Q: What does GGA-PBE give for CuGaTi2O6 (R3) (+0.8% uniaxial strain along [1-100])?
A: The average volume per atom is 11 Å^3/atom.

Q: What does PET-OMat-S (machine-learned potential) give for Sn2GeSi (R3m) (+1.2% biaxial strain in the (0001) plane)?
A: The E(ε) − E(0) is 2.923 meV/atom and the half-trace of the in-plane stress tensor (compression negative) is 1.299 GPa.

Task: estimate the PET-OMat-S (machine-learned potential) result for perovskite SrTaNO₂ (+4.5% biaxial strain in the (100) plane).
Answer: average volume per atom 14 Å^3/atom

Task: estimate the PET-OMat-S (machine-learned potential) result for GeSi2N4 (Cc) (-2.25% biaxial strain in the (001) plane).
Answer: average volume per atom 10 Å^3/atom